## ScHfPd4Si2 (space group Amm2)
r2SCAN results
electronic density of states N(EF) with SO coupling: 0.39 per eV per atom

## Cr-Ni-Pt compound CrNi2Pt3 (space group Cmmm, #65)
r2SCAN results
electronic density of states N(EF) with SO coupling: 0.99 per eV per atom
cohesive energy Ec including the spin-orbit interaction: 4.90 eV per atom

## NiRh2Ir8 (space group C2/m)
r2SCAN results
electronic density of states N(EF) with SO coupling: 1.03 per eV per atom
cohesive energy Ec including the spin-orbit interaction: 6.03 eV per atom

## V6SnSb (vanadium tin antimonide) (space group Amm2, #38)
r2SCAN results
electronic density of states N(EF) with SO coupling: 0.65 per eV per atom

## LaPtCu2Ga2 (space group Cmmm)
r2SCAN results
electronic density of states N(EF) with SO coupling: 0.54 per eV per atom

## Sr-Ni-Sn compound SrNi2Sn2 (space group C2/m, #12)
r2SCAN results
electronic density of states N(EF) with SO coupling: 0.53 per eV per atom

## Ta-Nb compound Ta4Nb7 (space group P-1, #2)
r2SCAN results
electronic density of states N(EF) with SO coupling: 1.34 per eV per atom
cohesive energy Ec including the spin-orbit interaction: 6.78 eV per atom

## Sr-Au-Ga compound SrAu3Ga (space group P6_3/mmc, #194)
r2SCAN results
electronic density of states N(EF) with SO coupling: 0.33 per eV per atom